First-principles data

1. In2Si2O7 in Fd-3m, Ga substituting for Si, 1 in 8: B3PW91 calculated largest energy gap near the Fermi level 2.967 eV, calculated occupied-unoccupied gap 0.000 eV, total spin moment m$_{s}$ of the cell 1 μB, highest spin moment of any atom 0.142 μB
2. CaH4SeO6 in C2/c, neutral O vacancy (next to 2 H), 24-atom cell: HSE06 calculated largest energy gap near the Fermi level 6.568 eV, calculated occupied-unoccupied gap 6.568 eV
3. Ta$_{2}$O$_{5}$ in Cmcm, neutral hydrogen at an interstitial site, 42-atom host supercell: HSE06 calculated largest energy gap near the Fermi level 4.546 eV, calculated occupied-unoccupied gap 0.000 eV; vs measured: undoped Ta2O5 (orthorhombic): band gap 4.1 eV
4. RbCdGeAs$_{2}$ in P$\bar{1}$: HSE06 calculated largest energy gap near the Fermi level 1.327 eV, calculated occupied-unoccupied gap 1.327 eV
5. Cd$_{3}$ZnS$_{3}$Te in P1, antimony replacing cadmium (site 2 of 6), on 1 of 12 sublattice sites: HSE06 calculated largest energy gap near the Fermi level 0.955 eV, calculated occupied-unoccupied gap 0.580 eV, total spin moment m$_{s}$ of the cell 1 μB, highest spin moment of any atom 0.322 μB
6. K$_{3}$Ta$_{2}$BiO$_{9}$ in P$\bar{3}$m1, tungsten replacing tantalum, on 1 of 4 sublattice sites: DD-RSH-CAM (remark: doubtful) calculated largest energy gap near the Fermi level 1.300 eV
7. K$_{2}$ScTlI$_{6}$ in R3, selenium replacing iodine (site 2 of 2), on 1 of 24 sublattice sites: HSE06 calculated largest energy gap near the Fermi level 1.631 eV, calculated occupied-unoccupied gap 1.546 eV, total spin moment m$_{s}$ of the cell 1 μB, highest spin moment of any atom 0.500 μB
8. Rb$_{3}$TeF in Pm$\bar{3}$m, arsenic replacing tellurium, on 1 of 7 sublattice sites: HSE06 calculated largest energy gap near the Fermi level 1.837 eV, calculated occupied-unoccupied gap 0.000 eV, total spin moment m$_{s}$ of the cell 1 μB, highest spin moment of any atom 0.807 μB
9. PbSnSSe in P21/m, neutral Pb interstitial, 32-atom cell: HSE06 calculated largest energy gap near the Fermi level 0.351 eV, calculated occupied-unoccupied gap 0.351 eV
10. Sr₂ScRuO₆ in C2/m, no. 12, neutral missing oxygen atom (5-fold site), 30-atom cell: HSE06 (remark: not the ground state) calculated largest energy gap near the Fermi level 0.811 eV, calculated occupied-unoccupied gap 0.000 eV, total spin moment m$_{s}$ of the cell 9 μB, highest spin moment of any atom 2.647 μB
11. normal spinel MgAl$_{2}$O$_{4}$: PBEsol+U calculated largest energy gap near the Fermi level 5.213 eV, calculated occupied-unoccupied gap 5.213 eV
12. Y2SSe2 in Cmcm: DD-RSH-CAM calculated largest energy gap near the Fermi level 1.466 eV, calculated occupied-unoccupied gap 1.466 eV